## tetragonal ZrPdCuSi2 (I-4m2)
r2SCAN meta-GGA results
quadrupole coupling size (Pd): 14.4 MHz
highest NQR line (Pd): 4.31 MHz
field gradient Vzz (Cu): 1.36 ×10²¹ V/m²
field gradient's asymmetry (Cu): 0.00
quadrupole coupling size (Cu): 7.22 MHz
highest NQR line (Cu): 3.61 MHz

## AuSbSe (Pmn21)
r2SCAN+rVV10 results
unscreened plasma energy of free electrons: 2.82 eV
least unscreened plasma energy over polarisations: 2.34 eV
lowest plasmon: 16.42 eV
sunlight absorbed by an opaque piece: 51 %
daylight through a 10 nm film: 27 %
width of hyperbolic range: 0.00 eV

## rhombohedral BiMgIn2O6 (R3)
r2SCAN meta-GGA results
electron density of states mass: 0.53 m_e
effective density of conduction states at 300 K: 9.7e+18 per cm³
distance to the next conduction band of its spin: 2.89 eV
hole mass: 10 m_e
hole density of states mass: 22 m_e
effective density of valence states at 300 K: 2.7e+21 per cm³

## rhombohedral K3Cr3TiO8 (R-3m)
r2SCAN+U results
largest spin moment within a sphere: 2.45 μB

## monoclinic La2RuAgGa (P2_1/m)
r2SCAN meta-GGA results
permittivity at 633 nm (ε1): -1.9
permittivity at 633 nm (ε2): 22

## monoclinic Ag2NiMn2S6 (C2/m)
r2SCAN meta-GGA results
elastic constant (C11): 110 GPa
elastic constant (C12): 31.7 GPa
elastic constant (C13): 32.8 GPa
elastic constant (C22): 103 GPa
elastic constant (C23): 27.4 GPa
elastic constant (C33): 138 GPa

## MoNi12Sb3 (P4/mmm)
r2SCAN meta-GGA results
magnetisation: 0.16 T
spin polarisation at Fermi level: 7 %

## triclinic KC6O3NH2Cl2 (P-1)
r2SCAN+rVV10 results
electron effective mass: 10.00 m_e

## rhombohedral SnS2 (R-3m), Sn-119 Mossbauer data
r2SCAN+rVV10 results
isomer shift against CaSnO3 or SnO2 (Sn): 1.08 mm/s
quadrupole splitting (Sn): -0.09 mm/s
field gradient Vzz (Sn): 1.05 ×10²¹ V/m²
field gradient's asymmetry (Sn): 0.00

## orthorhombic HfIrGa2 (Cmcm)
r2SCAN meta-GGA results
remark: metallic, and in good metals electrons carry most of the heat
bulk over shear modulus: 2.64
longitudinal sound speed: 4.41 km/s
transverse sound speed: 2.21 km/s
mean sound speed: 2.48 km/s
Debye temperature: 291 K
minimum lattice thermal conductivity: 0.76 W/(m K)

## monoclinic Sr2AlGeAs (P2_1/m)
r2SCAN+rVV10 results
electron mass (along b): 0.32 m_e
electron mass (at 22° from [101]): 0.43 m_e
electron mass (at 9° from [10−1]): 1.3 m_e

## tetragonal Sc5Pd4Al (P4/mmm)
r2SCAN meta-GGA results
shear modulus: 42.4 GPa
Young's modulus: 113 GPa
Poisson ratio: 0.33
density: 6.18 g/cm³
hydrostatic bulk modulus: 109 GPa
universal anisotropy index: 0.27

## La3Ge5 (Fdd2)
r2SCAN meta-GGA results
electrons per atom (filled shells, La 5d): 2.1
band centre from the Fermi level (filled shells, La 5d): -2.38 eV
electrons per atom (filled shells, La 4f): 0.2
band centre from the Fermi level (filled shells, La 4f): -1.71 eV
electrons per atom (filled shells, Ge 4s): 1.3
band centre from the Fermi level (filled shells, Ge 4s): -8.55 eV

## Y3Ir2In (P4/mmm)
r2SCAN meta-GGA results
resistivity times mean free path along worst axis: 17.4 ×10⁻¹⁶ Ω m²

## monoclinic CeCuMgS3 (P2_1/m)
r2SCAN meta-GGA results
hole mass (along b): 4.0 m_e
hole mass (at 10° from c): 41 m_e

## rhombohedral CsRa2Co2F9 (R3m)
r2SCAN+U results
sizes of spin moments (with spin-orbit coupling, Co): 2.60 μB